Computed values

Crystal	Theory	Remark	Result	experiment
Si(100) with a Co<sub>2</sub>FeAl(110) overlayer, fit 3	r2SCAN+rVV10	-	minimum distance across the interface d<sub>min</sub> 2.13 Å; interface dipole potential -0.189 eV	-
InGaO<sub>3</sub>(0001) on an AgCoO<sub>2</sub>(0001) substrate	r2SCAN+rVV10 with HSE06 band edges	-	valence-band edge of InGaO<sub>3</sub> above that of AgCoO<sub>2</sub> -2.22 eV; conduction-band edge of InGaO<sub>3</sub> above that of AgCoO<sub>2</sub> -1.72 eV	-
CdTe(111)B on a hexagonal MoTe<sub>2</sub>(0001) substrate	r2SCAN+rVV10 with HSE06 band edges	-	valence-band edge of CdTe above that of MoTe<sub>2</sub> -0.786 eV; conduction-band edge of CdTe above that of MoTe<sub>2</sub> -0.703 eV	the interface of MoTe2 with CdTe: valence band offset = 0.03 eV (MoTe2's edge is the higher, CdTe(111) film on MoTe2(0001), photoemission)
Sr(10-11) contact to KZnF<sub>3</sub>(100)	r2SCAN+rVV10 with HSE06 band edges	this method failed a lab check: a barrier's change between two metals on one substrate	E<sub>c</sub> − E<sub>F</sub> at the interface 0.253 eV; E<sub>F</sub> − E<sub>v</sub> at the interface 6.12 eV	-